Formula & Symmetry & System & Functional & Remark & Result \\
\hline
Hg$_2$SSe$_3$Zn$_2$ & R3m, rhombohedral & - & PET-MAD-S 1.6 (machine-learned potential) & without LO-TO splitting & top zone-centre optical mode 301 1/cm \\
Hf$_2$MoN$_6$Nb$_3$ & Amm2, orthorhombic & under biaxial strain of -2% in the (001) plane & HSE06 & - & average DOS within approximately ±0.4 eV of the Fermi level 0.256 states/eV per atom; strain-induced change in total energy 18.83 meV atom⁻¹; mean in-plane normal stress in the tension-positive convention -14.55 GPa \\
Kr & Im-3m & at 2 GPa & PET-MAD-S 1.6+D3(BJ) (machine-learned potential) & - & V/N 35.8 Å3/atom \\
NbRu$_3$VW & P4mm, tetragonal & - & PET-MAD-S 1.6 (machine-learned potential) & - & shear modulus (VRH average) 56.61 GPa; Young's modulus E in the Hill approximation 156.3 GPa; second-order elastic constant C$_{11}$ 378.0 GPa; second-order elastic constant C$_{12}$ 131.5 GPa; second-order elastic constant C$_{13}$ 153.5 GPa; second-order elastic constant C$_{33}$ 331.3 GPa \\
CoNiSc$_2$Zn$_2$ & C2/m, monoclinic & - & PBEsol & - & average DOS within approximately ±0.4 eV of the Fermi level 0.772 states/eV per atom; energy difference ΔE with respect to the Pmma ordered configuration -4.922 meV atom⁻¹ \\
As$_4$ReRh$_3$ & Pm, monoclinic & +2% (001) biaxial strain, out-of-plane dimension fixed & vdW-DF-C09 & - & average DOS within approximately ±0.2 eV of the Fermi level 0.564 states/eV per atom \\
USiS & P4/nmm & - & HSEsol & - & magnetic moment 0.67 μB per atom \\
Ta4MoS10 & R3m & on the lattice of Ta4MoSe10 & r2SCAN+rVV10 & - & mean NN distance 2.493 Å; mean bond length between the S site and its 3 nearest neighbours 2.494 Å \\
AsIn$_2$P & Imma, orthorhombic & - & HSE06 & doubtful: it includes the strain energy of another functional's geometry & energy difference ΔE with respect to the P4/nmm ordered configuration 2.127 meV atom⁻¹ \\
KRbS & Pnma, orthorhombic & - & SCAN & - & formation energy per atom -1.26 eV/atom \\
AlGaMgSe$_3$Te & P1, triclinic & - & r2SCAN & - & bulk modulus 36 GPa \\
Cr$_4$N & Pm-3m, cubic & - & LDA & - & average DOS within approximately ±0.2 eV of the Fermi level 1.259 states/eV per atom \\
C$_{13}$H$_6$F$_4$O$_4$Se & P2$_1$2$_1$2$_1$, orthorhombic & - & HSE06+D3(BJ) & - & formation energy per atom -0.45 eV/atom \\
MnNiO$_8$Se$_2$ & P-3m1, trigonal & - & HSE06 & not the ground state; doubtful: two programs disagree under PBEsol & calculated E$_g$ 4.15 eV \\
Cd$_3$HgS$_3$Se & Amm2, orthorhombic & - & PBEsol & without LO-TO splitting & top zone-centre optical mode 284 1/cm \\
CoGaNiRu & F-43m, cubic & - & PBEsol+SOC & - & magnetic moment 0.53 μB per atom \\